First-principles data

Cs$_2$HfS$_3$ (Cmcm) by HSE06 => formation energy -1.7 eV atom⁻¹